According to WC, oP10-iron tetraboride has a formation energy per atom of -0.23 eV atom⁻¹. In the lab, MgAg (Pm-3m) shows a formation enthalpy of -37 kJ/mol, or -0.19 eV/atom. At the r2SCAN meta-GGA level, B2 MgAg [Pm-3m] shows a formation energy per atom of -0.22 eV atom⁻¹. At the TPSS level, InSn4 [Ccce] (remark: doubtful: it includes the strain energy of another functional's geometry) shows a formation energy per atom of 0.05 eV atom⁻¹. At the DFT-LDA level, Cr4OS3I4 [Pmm2] shows a formation energy per atom of -0.87 eV atom⁻¹. According to DFT (PBE), BiTaO4 [I41/a] (remark: doubtful: it includes the strain energy of another functional's geometry) has a formation energy per atom of -2.20 eV atom⁻¹. According to MACE-MPA-0 (machine-learned potential), Hf2ZrSe6 [Immm] has a formation energy per atom of -1.01 eV atom⁻¹. According to PET-OMAD-S (machine-learned potential), Ge3Si5 [C2/c] has a formation energy per atom of 0.01 eV atom⁻¹. According to PW91, Al2AsSb [C222] (remark: doubtful: it includes the strain energy of another functional's geometry) has a formation energy per atom of -0.35 eV atom⁻¹. At the PBE+D3(BJ) level, WReS4 [P-6m2] shows a formation energy per atom of -0.65 eV atom⁻¹. As measured, SiC (P63mc) has a formation enthalpy of -66.6 kJ/mol (4H). At the DFT-LDA level, 4H-SiC [P63mc] (started as P63mc) (remark: doubtful: it includes the strain energy of another functional's geometry) shows a formation energy per atom of -0.24 eV atom⁻¹. According to DFT (PBE), InAlBi2 [R-3m] has a formation energy per atom of 0.12 eV atom⁻¹. At the MS2 level, Pd6GeSi2 [P-6] (remark: doubtful: it includes the strain energy of another functional's geometry) shows a formation energy per atom of -0.62 eV atom⁻¹. At the DFT-LDA level, ZnSnO2 [P4mm] (remark: doubtful: it includes the strain energy of another functional's geometry) shows a formation energy per atom of -1.33 eV atom⁻¹. According to PET-MAD-S 1.6 (machine-learned potential), Heusler AuCuZn2 has a formation energy per atom of -0.17 eV atom⁻¹. According to DFT (PBEsol), GeSi3 [P3m1] has a formation energy per atom of 0.01 eV atom⁻¹. According to DFT (PBE), Si2VMo2N5 [R3m] (remark: doubtful: it includes the strain energy of another functional's geometry) has a formation energy per atom of -0.40 eV atom⁻¹. At the DFT-LDA level, SnSi3Ge4 [P3m1] (remark: doubtful: it includes the strain energy of another functional's geometry) shows a formation energy per atom of 0.07 eV atom⁻¹. At the DFT (PBE) level, Tl4GeSnF12 [P-3m1] (remark: doubtful: it includes the strain energy of another functional's geometry) shows a formation energy per atom of -2.18 eV atom⁻¹. At the SevenNet-l3i5+D3(BJ) (machine-learned potential) level, Cu2InAlO4 [P-3m1] shows a formation energy per atom of -1.53 eV atom⁻¹. According to PET-OMat-S (machine-learned potential), ZnGeN2 [P3m1] has a formation energy per atom of -0.06 eV atom⁻¹. At the MS2 level, Cd2SeTe [P3m1] shows a formation energy per atom of -0.47 eV atom⁻¹. According to DFT (PBEsol), Hf3VB4 [Pm] (remark: doubtful: it includes the strain energy of another functional's geometry) has a formation energy per atom of -0.75 eV atom⁻¹. According to PET-OMat-S (machine-learned potential), MgCd2S2Se [P3m1] has a formation energy per atom of -0.86 eV atom⁻¹. At the DFT (PBE) level, Sr4ScNbO8 [C2/m] shows a formation energy per atom of -3.00 eV atom⁻¹. According to DFT (PBEsol), CuIn2O4 [Fd-3m] has a formation energy per atom of -1.23 eV atom⁻¹. At the DFT (PBE) level, InGaAlAs3 [P3m1] shows a formation energy per atom of -0.35 eV atom⁻¹. According to RPBE, Li8Te3O [Pm-3m] has a formation energy per atom of -1.04 eV atom⁻¹. At the PBE+U level, Cs4CrSbO5 [Cm] shows a formation energy per atom of -1.79 eV atom⁻¹. According to DFT-LDA, BaPb2P2 [P-3m1] has a formation energy per atom of -0.49 eV atom⁻¹. At the DFT (PBEsol) level, Li2PbGeTe4 [I-4] shows a formation energy per atom of -0.36 eV atom⁻¹. According to MACE-MPA-0 (machine-learned potential), Ge13Sn3 [Cm] has a formation energy per atom of 0.03 eV atom⁻¹. At the r2SCAN meta-GGA level, KNa2Cl3 [Immm] shows a formation energy per atom of -2.12 eV atom⁻¹.